Computed values

Q: What does r2SCAN give for BiMgMnO₆ in P1̄, no. 2?
A: The electron density-of-states effective mass is 1.7 m_e, the electron effective density of states (Nc) at 300 K is 5.6e+19 per cm³, the separation between the lowest conduction band and the next one of the same spin is 0.00 eV, the opposite-spin CB edge relative to the overall CB minimum is 1.45 eV, the hole effective mass is 2.1 m_e and the density of states effective mass of holes is 1.6 m_e.

Task: estimate the r²SCAN+U result for BiNi₂O₄ in Fd3̄m, no. 227.
Answer: E_form -1.16 eV atom⁻¹

Q: What does r²SCAN+rVV10 give for Pt₃AlO₈ in R3̄m, no. 166?
A: The unscreened Drude ħω_p is 0.66 eV, the smallest principal value of unscreened ħω_p is 0.39 eV, the energy of the lowest plasmon mode is 8.88 eV, the solar absorptance α_s (opaque) is 80 %, the visible transmittance T_vis at a film thickness of 10 nm is 86 % and the hyperbolic window width is 0.00 eV.

Q: What does r2SCAN give for ordered MgGa₀.₅Al₄.₅ in P4/mmm, no. 123?
A: The Ga 4s orbital occupancy per atom is 1.2, the normalized first moment of the occupied Ga 4s projected density of states about E_F is -5.65 eV, the Ga 4p orbital occupancy per atom is 2.1, the normalized first moment of the occupied Ga 4p projected density of states about E_F is -4.52 eV, the Al 3p orbital occupancy per atom is 2.2 and the normalized first moment of the occupied Al 3p projected density of states about E_F is -4.05 eV.

Q: What does r2SCAN give for Ti₇Bi₃ in C2/m, no. 12?
A: The Ti 3d orbital occupancy per atom is 3.0, the normalized first moment of the occupied Ti 3d projected density of states about E_F is -1.33 eV, the Bi 6s orbital occupancy per atom is 1.6, the normalized first moment of the occupied Bi 6s projected density of states about E_F is -12.01 eV, the Bi 6p orbital occupancy per atom is 3.8 and the normalized first moment of the occupied Bi 6p projected density of states about E_F is -3.88 eV.

Q: What does r2SCAN give for ordered Ba₂.₅Sr₀.₅Zn₂ in P4/mmm, no. 123?
A: The λ at the reflectance dip is 580 nm and the reflectance at the local minimum of the reflection spectrum is 57 %.

Q: What does r²SCAN+rVV10 give for Rb3Pu3NbS8 in R-3m?
A: The calculated energy band gap is 0.00 eV.

Task: estimate the r2SCAN result for Pd₅Si₂ in C2/c, no. 15.
Answer: stiffness matrix element C44 44.7 GPa, stiffness matrix element C55 41.6 GPa, stiffness matrix element C66 44.1 GPa, stiffness matrix element C15 25.9 GPa, stiffness matrix element C25 9.6 GPa and stiffness matrix element C35 0.6 GPa

Q: What does HSE06 give for CeMnON in Pmc2₁, no. 26?
A: The calculated lowest direct bandgap is 1.40 eV.

Q: What does r²SCAN+rVV10 give for CaZrSb in I4/mmm, no. 139?
A: The imaginary dielectric function ε_2 (interband only) at 0.5 eV is 26, the imaginary dielectric function ε_2 (interband only) at 0.75 eV is 18, the imaginary dielectric function ε_2 (interband only) at 1 eV is 12, the imaginary dielectric function ε_2 (interband only) at 1.25 eV is 7.6, the imaginary dielectric function ε_2 (interband only) at 1.5 eV is 11 and the imaginary dielectric function ε_2 (interband only) at 2 eV is 7.1.

Q: What does r²SCAN shifted to the HSE06 gap + SOC give for AuAlAt₄ in I4̄, no. 82?
A: The calculated excess of the optical onset over the energy gap is 0.07 eV, the direct-transition absorption onset at α = 10 × 10⁴ cm⁻¹ is 2.51 eV, the absorption coefficient at 589 nm from direct transitions is 5.4 per μm and the theoretical maximum power conversion efficiency of a 0.5 μm thick solar cell from direct absorption is 30.1 %.

Q: What does r²SCAN+rVV10 shifted to the HSE06 gap give for Cs3Ac3PaS8 in R-3m?
A: The refractive index for 589 nm light polarised normal to the c axis is 2.12 and the index of refraction along c at a wavelength of 589 nm is 2.00.

Task: estimate the r²SCAN+rVV10 result for YScAsTe in R3m, no. 160.
Answer: absorption cross section per unit volume of a small sphere in water from 400 to 700 nm 11 μm²/μm³ and absorption cross section per unit volume of a small sphere in water from 700 to 1350 nm 5.5 μm²/μm³

Task: estimate the r2SCAN result for Sr₂AgZn₄In₃ in P4̄m2, no. 115.
Answer: E_form -0.32 eV atom⁻¹

Q: What does r2SCAN give for KLiReF₆ in P3̄1c, no. 163?
A: The V_zz at the K nucleus is -2.10 ×10²¹ V/m², the η_Q(K) is 0.00, the size of the K NMR quadrupolar coupling C_Q is 3.06 MHz, the highest-frequency K NQR line is 1.53 MHz, the V_zz at the Li nucleus is -0.009 ×10²¹ V/m² and the η_Q(Li) is 0.00.

Q: What does r2SCAN give for BaAu₂Al₃ in C2/m, no. 12?
A: The absorption cross section per unit volume of a small sphere in water from 400 to 700 nm is 17 μm²/μm³ and the absorption cross section per unit volume of a small sphere in water from 700 to 1350 nm is 4.1 μm²/μm³.